At the r2SCAN meta-GGA level, Sb2AlP2As (P-3m1) shows a volume of 20.8 Å³/atom. According to DFT-LDA, CsNaMg2As2 (P4mm) has a bulk modulus of 24 GPa. According to HSE06 hybrid DFT, Ba3GeS2O3 (R3m) has a hole mass (harmonic mean over directions) of 0.777 m_e. At the optPBE-vdW level, CuNiBi2In8 (I4/mmm) shows a volume of 27.5 Å³/atom.